Computed values

SnCaO$_{2}$ [Pmmn] by DFT-HSE06 => calculated lowest direct bandgap 1.311 eV, median of the optical transition energies 3.140 eV